a-InZnO (In:Zn = 1:5), Zn atom (neighbours O at 1.91, 1.95 and 2.02 Å; nearest metal Zn at 2.66 Å; 2.32 Å from the defect) at an O vacancy (charge +1; the missing O was bonded to 1 In and 3 Zn; nearest metals Zn at 1.3 Å, Zn at 1.7 Å, Zn at 2.3 Å, In at 2.6 Å and Zn at 3.3 Å) | HSE06 on r2SCAN geometries (remark: not checked against measurements; a learned potential made the glass; it may ionize in a larger cell; the isotropic part lacks core polarization; this form is never the stable one in HSE06) | A_iso(⁶⁷Zn) 13.8 MHz | smallest-magnitude principal component of the zinc-67 hyperfine interaction 12.1 MHz | zinc-67 principal hyperfine parameter A of intermediate magnitude 13.4 MHz | principal ⁶⁷Zn HFCC (largest in magnitude) 15.9 MHz
a-InZnO (In:Zn = 1:3), Zn atom (neighbours O at 1.93, 1.93, 1.99 and 2.04 Å; nearest metal Zn at 2.69 Å; 2.54 Å from the defect) at interstitial H (charge 0; as H on metal; nearest metals Zn at 1.7 Å, Zn at 2.1 Å, Zn at 2.5 Å, Zn at 2.8 Å and Zn at 3.1 Å) | r²SCAN (remark: a learned potential made the glass; the structure isn't a minimum in HSE06; the isotropic part lacks core polarization; this form is never the stable one in HSE06) | A_iso(⁶⁷Zn) -8.7 MHz | smallest-magnitude principal component of the zinc-67 hyperfine interaction -7.8 MHz | zinc-67 principal hyperfine parameter A of intermediate magnitude -8.7 MHz | principal ⁶⁷Zn HFCC (largest in magnitude) -9.8 MHz
amorphous In-Zn oxide (In:Zn = 1:1), Zn atom (neighbours O at 1.87, 1.91 and 2.00 Å; H at 1.63 Å; nearest metal Zn at 2.85 Å; 1.63 Å from the defect) at interstitial H (charge 0; as H on metal; nearest metals Zn at 1.6 Å, Zn at 1.9 Å, In at 2.4 Å, Zn at 3.1 Å and Zn at 3.2 Å) | LAK on r2SCAN geometries (remark: a learned potential made the glass; the structure isn't a minimum in HSE06; the isotropic part lacks core polarization; this form is never the stable one in HSE06) | A_iso(⁶⁷Zn) -35.5 MHz | smallest-magnitude principal component of the zinc-67 hyperfine interaction -15.9 MHz | zinc-67 principal hyperfine parameter A of intermediate magnitude -35.6 MHz | principal ⁶⁷Zn HFCC (largest in magnitude) -55.0 MHz
a-InGaZnO4 model prepared by cooling at 3 K/ps, metal with the most spin at interstitial H (charge 0; with a neutral H atom or a hole on O) | LAK on r2SCAN geometries (remark: a learned potential made the glass; the isotropic part lacks core polarization; such forms are almost never the stable ones; some sites ionize in HSE06) | isotropic ⁶⁷Zn hyperfine coupling (mean over 12 sites where that is Zn) -49.0 MHz | isotropic ⁶⁷Zn hyperfine coupling (lowest of 12 sites where that is Zn) -68.0 MHz | isotropic ⁶⁷Zn hyperfine coupling (highest of 12 sites where that is Zn) -17.0 MHz | scatter (1σ) of the isotropic ⁶⁷Zn hyperfine coupling (over 12 sites where that is Zn) 15 MHz
amorphous Ga-Zn oxide (Ga:Zn = 1:5), Zn atom (neighbours O at 1.90, 1.99 and 2.06 Å; nearest metal Zn at 2.73 Å; 1.7 Å from the defect) with the most spin in its sphere at an O vacancy (charge +1; the missing O was bonded to 1 Ga and 2 Zn; nearest metals Zn at 1.7 Å, Zn at 1.8 Å, Ga at 2.5 Å, Zn at 2.7 Å and Zn at 2.8 Å) | LAK on r2SCAN geometries (remark: not checked against measurements; a learned potential made the glass; the isotropic part lacks core polarization; this form is never the stable one in HSE06) | A_iso(⁶⁷Zn) 327 MHz | smallest-magnitude principal component of the zinc-67 hyperfine interaction 313 MHz | zinc-67 principal hyperfine parameter A of intermediate magnitude 316 MHz | principal ⁶⁷Zn HFCC (largest in magnitude) 351 MHz
amorphous In-Ga-Zn oxide (In:Ga:Zn = 1:1:4), Zn atom (neighbours O at 1.87, 2.01 and 2.17 Å; H at 1.63 Å; nearest metal Ga at 2.62 Å; 1.37 Å from the defect) at an O vacancy holding one H (charge 0; as H on metal; the missing O was bonded to 2 Ga and 2 Zn; nearest metals Zn at 1.4 Å, Ga at 1.9 Å, Ga at 2.3 Å, Zn at 2.6 Å and Zn at 3.0 Å) | LAK on r2SCAN geometries (remark: not checked against measurements; a learned potential made the glass; the isotropic part lacks core polarization; this form is never the stable one in HSE06) | A_iso(⁶⁷Zn) -16.4 MHz | smallest-magnitude principal component of the zinc-67 hyperfine interaction -12.8 MHz | zinc-67 principal hyperfine parameter A of intermediate magnitude -15.4 MHz | principal ⁶⁷Zn HFCC (largest in magnitude) -21.1 MHz
a-GaZnO (Ga:Zn = 1:1), Zn atom (neighbours O at 2.03, 2.03, 2.03 and 2.18 Å; H at 1.81 Å; nearest metal Ga at 3.03 Å; 1.81 Å from the defect) at interstitial H (charge 0; as H on metal; nearest metals Zn at 1.7 Å, Zn at 1.8 Å, Ga at 3.2 Å, Ga at 3.3 Å and Ga at 3.3 Å) | r²SCAN (remark: a learned potential made the glass; the structure isn't a minimum in HSE06; the isotropic part lacks core polarization; this form is never the stable one in HSE06) | A_iso(⁶⁷Zn) 4.8 MHz | smallest-magnitude principal component of the zinc-67 hyperfine interaction 0.1 MHz | zinc-67 principal hyperfine parameter A of intermediate magnitude -4.8 MHz | principal ⁶⁷Zn HFCC (largest in magnitude) 19.0 MHz
In-Ga-Zn oxide (amorphous, 3:1:1 metal atomic ratio), Zn atom (neighbours O at 1.88, 1.90, 2.06 and 2.09 Å; H at 2.04 Å; nearest metal Zn at 2.76 Å; 2.04 Å from the defect) at interstitial H (charge 0; as H on metal; nearest metals Zn at 1.7 Å, Zn at 2.0 Å, In at 2.9 Å, In at 3.0 Å and In at 3.2 Å) | r²SCAN (remark: a learned potential made the glass; the structure isn't a minimum in HSE06; the isotropic part lacks core polarization; this form is never the stable one in HSE06) | A_iso(⁶⁷Zn) -24.8 MHz | smallest-magnitude principal component of the zinc-67 hyperfine interaction -21.2 MHz | zinc-67 principal hyperfine parameter A of intermediate magnitude -24.1 MHz | principal ⁶⁷Zn HFCC (largest in magnitude) -29.0 MHz
In-Ga-Zn oxide (amorphous, 1:2:1 metal atomic ratio), Zn atom (neighbours O at 1.93, 1.98, 2.02 and 2.04 Å; nearest metal Ga at 2.82 Å; 3.84 Å from the defect) at an O vacancy (charge +1; the missing O was bonded to 1 In and 2 Ga; nearest metals Ga at 1.6 Å, Ga at 2.8 Å, In at 2.8 Å, In at 2.9 Å and Zn at 3.2 Å) | r²SCAN (remark: not checked against measurements; a learned potential made the glass; the isotropic part lacks core polarization; this form is never the stable one in HSE06) | A_iso(⁶⁷Zn) 13.9 MHz | smallest-magnitude principal component of the zinc-67 hyperfine interaction 13.3 MHz | zinc-67 principal hyperfine parameter A of intermediate magnitude 14.1 MHz | principal ⁶⁷Zn HFCC (largest in magnitude) 14.2 MHz
In-Ga-Zn oxide (amorphous, 1:3:2 metal atomic ratio), Zn atom (neighbours O at 1.88, 1.95, 2.03 and 2.05 Å; nearest metal Zn at 2.79 Å; 4.51 Å from the defect) at an O vacancy (charge +1; the missing O was bonded to 3 Ga; nearest metals Ga at 1.7 Å, Ga at 1.7 Å, Zn at 3.1 Å, Ga at 3.3 Å and Zn at 3.3 Å) | r²SCAN (remark: not checked against measurements; a learned potential made the glass; the isotropic part lacks core polarization; this form is never the stable one in HSE06) | A_iso(⁶⁷Zn) 9.9 MHz | smallest-magnitude principal component of the zinc-67 hyperfine interaction 8.8 MHz | zinc-67 principal hyperfine parameter A of intermediate magnitude 9.1 MHz | principal ⁶⁷Zn HFCC (largest in magnitude) 11.8 MHz
In-Ga-Zn oxide (amorphous, 2:1:2 metal atomic ratio), Zn atom (neighbours O at 1.93, 1.94 and 2.11 Å; nearest metal In at 3.00 Å; 1.89 Å from the defect) at an O vacancy (charge +1; the missing O was bonded to 2 In, 1 Ga and 1 Zn; nearest metals Ga at 1.8 Å, Zn at 1.9 Å, In at 2.7 Å, In at 2.7 Å and Zn at 3.3 Å) | HSE06 on r2SCAN geometries (remark: not checked against measurements; a learned potential made the glass; the isotropic part lacks core polarization; this form is never the stable one in HSE06) | A_iso(⁶⁷Zn) 212 MHz | smallest-magnitude principal component of the zinc-67 hyperfine interaction 204 MHz | zinc-67 principal hyperfine parameter A of intermediate magnitude 204 MHz | principal ⁶⁷Zn HFCC (largest in magnitude) 228 MHz
a-GaZnO (Ga:Zn = 2:1), Zn atom (neighbours O at 1.94, 2.02 and 2.02 Å; H at 1.80 Å; nearest metal Ga at 2.78 Å; 1.8 Å from the defect) at an O vacancy holding one H (charge 0; as H on metal; the missing O was bonded to 2 Ga and 1 Zn; nearest metals Ga at 1.7 Å, Ga at 2.1 Å, Zn at 2.2 Å, Ga at 3.1 Å and Ga at 3.3 Å) | HSE06 on r2SCAN geometries (remark: not checked against measurements; a learned potential made the glass; it may ionize in a larger cell; the isotropic part lacks core polarization; this form is never the stable one in HSE06) | A_iso(⁶⁷Zn) 46.5 MHz | smallest-magnitude principal component of the zinc-67 hyperfine interaction 44.5 MHz | zinc-67 principal hyperfine parameter A of intermediate magnitude 45.1 MHz | principal ⁶⁷Zn HFCC (largest in magnitude) 50.0 MHz
In-Ga-Zn oxide (amorphous, 2:3:1 metal atomic ratio), Zn atom (neighbours O at 1.94, 1.94 and 1.96 Å; nearest metal Zn at 2.57 Å; 1.88 Å from the defect) at an O vacancy (charge +1; the missing O was bonded to 1 In, 1 Ga and 2 Zn; nearest metals Zn at 1.9 Å, Zn at 1.9 Å, Ga at 2.0 Å, In at 2.4 Å and In at 3.3 Å) | r²SCAN (remark: not checked against measurements; a learned potential made the glass; the structure isn't a minimum in HSE06; the isotropic part lacks core polarization; this form is never the stable one in HSE06) | A_iso(⁶⁷Zn) 230 MHz | smallest-magnitude principal component of the zinc-67 hyperfine interaction 217 MHz | zinc-67 principal hyperfine parameter A of intermediate magnitude 221 MHz | principal ⁶⁷Zn HFCC (largest in magnitude) 251 MHz
In-Ga-Zn oxide (amorphous, 5:1:3 metal atomic ratio), Zn atom (neighbours O at 1.91, 1.98, 1.99 and 2.32 Å; nearest metal Ga at 2.91 Å; 4.74 Å from the defect) at an O vacancy holding one H (charge 0; as H on metal; the missing O was bonded to 2 In, 1 Ga and 1 Zn; nearest metals In at 2.0 Å, In at 2.0 Å, In at 2.6 Å, In at 3.3 Å and Ga at 3.5 Å) | r²SCAN (remark: not checked against measurements; a learned potential made the glass; the structure isn't a minimum in HSE06; it may ionize in a larger cell; the isotropic part lacks core polarization; this form is never the stable one in HSE06) | A_iso(⁶⁷Zn) 40.6 MHz | smallest-magnitude principal component of the zinc-67 hyperfine interaction 40.0 MHz | zinc-67 principal hyperfine parameter A of intermediate magnitude 40.0 MHz | principal ⁶⁷Zn HFCC (largest in magnitude) 41.7 MHz
In-Ga-Zn oxide (amorphous, 1:1:2 metal atomic ratio), Zn atom (neighbours O at 1.94, 1.98, 2.17 and 2.26 Å; nearest metal Ga at 2.72 Å; 2.15 Å from the defect) at an O vacancy (charge +1; the missing O was bonded to 1 In, 1 Ga and 2 Zn; nearest metals Zn at 2.2 Å, Ga at 2.3 Å, In at 2.5 Å, Zn at 2.7 Å and Zn at 2.9 Å) | HSE06 on r2SCAN geometries (remark: not checked against measurements; a learned potential made the glass; the isotropic part lacks core polarization; this form is never the stable one in HSE06) | A_iso(⁶⁷Zn) 118 MHz | smallest-magnitude principal component of the zinc-67 hyperfine interaction 108 MHz | zinc-67 principal hyperfine parameter A of intermediate magnitude 115 MHz | principal ⁶⁷Zn HFCC (largest in magnitude) 130 MHz
a-GaZnO (Ga:Zn = 1:2), Zn atom (neighbours O at 1.96, 1.99, 1.99 and 2.00 Å; nearest metal Zn at 2.72 Å; 4.19 Å from the defect) at an O vacancy holding one H (charge 0; as H on metal; the missing O was bonded to 1 Ga and 3 Zn; nearest metals Zn at 1.7 Å, Zn at 1.9 Å, Zn at 2.3 Å, Ga at 2.7 Å and Zn at 3.3 Å) | LAK on r2SCAN geometries (remark: not checked against measurements; a learned potential made the glass; the isotropic part lacks core polarization; this form is never the stable one in HSE06) | A_iso(⁶⁷Zn) 20.2 MHz | smallest-magnitude principal component of the zinc-67 hyperfine interaction 19.0 MHz | zinc-67 principal hyperfine parameter A of intermediate magnitude 19.3 MHz | principal ⁶⁷Zn HFCC (largest in magnitude) 22.3 MHz